[WO(O₂)₂(H₂O)₂] in water, distorted pentagonal bipyramidal, singlet, ligand bound by 4 O; ligand, in any protonation state: peroxide / B3LYP-D4/C-PCM with no outer waters / bond length r(O-H) at the H bearing the most positive charge 0.975 Å / zero-point vibrational energy 170.1 kJ mol⁻¹ / co-ordination number of the tungsten centre 7
B-doped Σ9 (221)[11̄0] symmetric tilt grain boundary in bcc Mo, solute concentration at the boundary of 1 atom/0.89 nm² / DFT (PBEsol) (remark: only its sign in r2SCAN was checked against measurements) / change in ideal work of separation per segregant atom, Rice-Wang thermodynamic model, segregant remaining at its as-fractured site (negative if embrittling) 0.73 eV
NH* dissociation into H* + N* over Si-terminated IrSi(011) (axis order b < a < c) / RPBE//rev-vdW-DF2 / barrier height from the adsorbed reactant to the transition state 1.58 eV
reaction [Hf(O₂)(OH)₄(H₂O)]²⁻ + H₂O₂ ⇌ [Hf(HO₂)(O₂)(OH)₃(H₂O)]²⁻ + H₂O in aqueous solution, ligand, in any protonation state: peroxide / LC-ωPBE-D3(BJ)/SMD//B3LYP-D4 with no outer waters (remark: not checked against measurements, and ωB97M-V/SMD's mean absolute error on binding constants is 8.1 log units) / decadic logarithm of Keq at 25 °C 2.0
gas-phase dissociative ionization e⁻ + InCl2(StBu) → InCl2 + StBu⁺ (rearranged) + 2 e⁻ / PBE0-D3(BJ)//ωB97X-D3(BJ) (remark: not checked against measurements) / thermochemical onset at 0 K 9.14 eV
Ge (space group Fd3̄m), 90° partial dislocation of Shockley type, Burgers vector 1/6⟨112⟩, line along ⟨110⟩, glide plane (111), core structure: glide set, with the single-period reconstruction, dipole array with cores 20 Å apart / HSE06 on r2SCAN geometries (remark: the same calculation in r2SCAN missed its lab check) / core energy relative to the lowest-energy core structure in r2SCAN 0.050 eV/Å
a-HfO₂ with 6.7 F/nm², ligand transfer F* + Al(CH3)3 → CH3* + AlF(CH3)2, which hands CH3 to a top Hf atom (originally bonded to 5 F and 1 O), 1.19 nm² surface cell / r2SCAN+rVV10 (remark: this method missed its lab check on barriers; a higher saddle may lie on the way; a lower path may exist; one patch of a glass that a learned potential made; the surface is metastable, as it has a lower form) / activation energy Ea, referenced to the adsorbed state 0.50 eV / transition-state energy vs. reactants at infinite separation -0.74 eV / reverse reaction barrier with the products still adsorbed 0.76 eV / Ea,overall (largest rise from any state to a later one, incl. desorption) 1.67 eV
clean Co(0001) surface, dicarbonyl(methylcyclopentadienyl)(nitrosyl)molybdenum adsorbed, 0.84 nm² supercell / transition-state theory on optB88-vdW//r2SCAN+rVV10 (remark: not checked against measurements) / Arrhenius activation energy for molecular desorption (250 °C) 2.95 eV / base-10 logarithm of the rate constant for desorption of the intact molecule in s⁻¹ at 150 °C -14.7 / base-10 logarithm of the rate constant for desorption of the intact molecule in s⁻¹ at 250 °C -8.0 / base-10 logarithm of the rate constant for desorption of the intact molecule in s⁻¹ at 350 °C -3.4 / base-10 logarithm of the rate constant for desorption of the intact molecule in s⁻¹ at 450 °C -0.2
Ge-alloyed polar Pca2₁ ZrO₂ with Ge on 6.25% of cation sites, epitaxially strained to the (001) plane of the polar phase at +1% biaxial strain, in its own lowest-energy orientation, single Zr₃₀Ge₂O₆₄ SQS / DFT-LDA (remark: not checked against measurements) / ΔE relative to the polar Pca2_1 film -3.8 meV per formula unit
one K atom on free-standing monolayer 1T-PtSe2 with one Se vacancy in the upper face / r2SCAN+rVV10 (remark: not checked against measurements; may not be converged) / top-to-bottom penetration barrier (Eb) from the as-landed adsorbed state 4.37 eV / through-sheet diffusion barrier from below, starting at the landing site 4.01 eV
AsMe3 adsorbed on hydroxylated α-Al2O3(0001), with 15.3 bridging OH per nm², molecularly adsorbed at 0.73 per nm² / ωB97M-V//r2SCAN+rVV10 (remark: not checked against measurements) / E_slab+ads − E_slab − E_ads,free -0.54 eV
zinc-blende SiGe (space group F4̄3m), B substituting for Si neighboring a Si vacancy, an ordered alloy, charge -1, Cs symmetry, local vibrational mode: the 2nd highest of 3 / r2SCAN meta-GGA (remark: a nearby empty level may soften the modes too much; another spin is lower in r2SCAN) / change in harmonic wavenumber when the defect's boron-11 atom is replaced by boron-10 24.8 cm^-1
the gas-phase reaction MoOF4 + SiH3NHSiH3 → MoO(N(SiH3)2)F3 + HF, second reactant: a molecular model of an imide bridge; surface modeled: silicon nitride / transition-state theory with Eckart tunneling on ωB97M-V//ωB97X-D3(BJ) (ωB97X-V for some structures) (remark: not checked against measurements) / log10 of the reaction efficiency k/k_coll at 100 °C in the high-pressure limit -12.2 / log10 of the reaction efficiency k/k_coll at 200 °C in the high-pressure limit -10.9 / log10 of the reaction efficiency k/k_coll at 300 °C in the high-pressure limit -10.0 / log10 of the reaction efficiency k/k_coll at 400 °C in the high-pressure limit -9.4
α-cristobalite SiO₂(101) with a single-silanol density of 4.9 nm⁻², band of the O-H stretch of weakly hydrogen-bonded OH bonded to Si (the lower in wavenumber of 2 such; one mode per cell) at the reacting site after the step Hf-O-H* + HfCl4 → Hf-O-HfCl3* + HCl (earlier: HfCl4 binds at O-H and loses Cl as HCl, then H2O replaces the grafted group's Cl with OH, releasing HCl (three times)), cell area 1.6 nm² / r2SCAN+rVV10 (remark: such values missed their lab check in r2SCAN+rVV10; the product may have lower forms; rough for a hydrogen-bonded group) / anharmonic wavenumber ν̃_anh (Morse approximation) 3433 cm^-1
Si₂H₆ adsorbed on the bare (111) facet of Rh, coverage 1.01 per nm², reacted: split into Si2H2 (on Rh) and 4 × H (on Rh), 4 Si-H bonds opened / r2SCAN+rVV10 (remark: some Bader basins are ill defined) / QTAIM net charge on the adsorbate's original atoms 1.50 e
a free-standing (110) film of 8 cation layers cut from monoclinic (P21/c) ZrO2, with 3 × (O replaced by 2 F) on each face per 39 Å² cell / r2SCAN+rVV10 (remark: not checked against measurements) / tensile surface stress along the 5.29 Å in-plane lattice vector (compression negative) -0.60 N/m / in-plane surface stress normal to the 5.29 Å lattice vector (positive = tensile) -1.51 N/m / absolute value of the shear surface stress τxy with x parallel to the 5.29 Å lattice vector 0.21 N/m
the reaction cyclo[CCH2CHCHCHCHCH2CH]* → cyclo[CCH2CHCHCHCHCHCH]* + H* on Al-terminated θ-CuAl2(001) / optB88-vdW//rev-vdW-DF2 (remark: not checked against measurements) / surface reaction energy ΔE, each adsorbate in its own cell 0.10 eV
amorphous In-Ga-Zn oxide (In:Ga:Zn = 3:1:2), O atom (bonded to 3 In; 2.96 Å from the defect) at interstitial H (charge -1; as H on metal; nearest metals In at 1.7 Å, Ga at 2.9 Å, In at 3.0 Å, In at 3.4 Å and In at 3.4 Å) / LAK on r2SCAN geometries (remark: such values missed their lab check; a learned potential made the glass; usually not the lowest form at this charge) / NQCC C_Q for ¹⁷O 5.88 MHz
H_i in a-In-Ga-Zn-O (In:Ga:Zn = 5:1:6), site-averaged value / HISS + transition-state theory with r2SCAN prefactors (remark: a learned potential made the glass; not checked against measurements; in r2SCAN it would probably ionise first at some sites) / common logarithm of the jump frequency in s⁻¹ for the lowest-barrier H migration step among metal cations, charge state -1, at 100 °C 1.6 / common logarithm of the jump frequency in s⁻¹ for the lowest-barrier H migration step among metal cations, charge state -1, at 250 °C 4.9 / common logarithm of the jump frequency in s⁻¹ for the lowest-barrier H migration step among metal cations, charge state -1, at 400 °C 6.7
F_O defect in a-In-Ga-Zn-O with a cation ratio of In:Ga:Zn = 2:1:3, where the host O had one 1.78 Å bond to Ga and two bonds to Zn of 1.88 and 1.97 Å / DD-PBE0 (remark: a learned potential made the glass; not checked against measurements; one site in one model) / (1+/1-) transition level below the conduction band -0.35 eV
β-Si₃N₄, C substituting for N, threefold-axis N site (2c), charge state 0, 1 unpaired spin, isotropic average / HSE06 (partly with r2SCAN force constants) + T-matrix and Boltzmann transport (remark: the same calculation in r2SCAN missed its lab check; leaves out scattering by the defect's spin or reorientation; this method makes the pure crystal's conductivity far too high; a defect's relative effect may be much too large) / defect concentration at which κ_latt(300 K) is 10% below its defect-free value 7.2e+19 cm⁻³
4H-SiC (space group P63mc), B on C's site next to interstitial C, 4H polytype, charge 0, spin 1/2, on the quasi-cubic site of C, about Cs symmetry, nucleus: Si with 3 C at 1.86 to 1.87 Å and 1 B at 1.87 Å, 2.88 Å from the atom with the most spin / r2SCAN on HSE06 geometries (remark: this charge is never the stable one; the isotropic part lacks core polarization) / ²⁹Si isotropic hyperfine coupling constant -134 MHz / ²⁹Si anisotropic hyperfine parameter b (with A∥ = a + 2b) -12.8 MHz
H loss from cyclo[C(CHC)CHCCHCHCH]* to the surface, giving cyclo[C(CHC)CCCHCHCH]* + H*, on Ru(0001) / RPBE//rev-vdW-DF2 / barrier height from the adsorbed reactant to the transition state 0.48 eV
amorphous In-Ga oxide (In:Ga = 1:5), Ga atom (bonded to 4 O; 2.55 Å from the defect) at interstitial H (charge +1; as a hydroxyl; nearest metals Ga at 2.3 Å, Ga at 2.4 Å, Ga at 2.5 Å, In at 3.1 Å and In at 3.2 Å) / r2SCAN meta-GGA (remark: such values missed their lab check; a learned potential made the glass) / ⁷¹Ga NMR quadrupolar coupling parameter C_Q -13.7 MHz / quadrupole asymmetry parameter η 0.80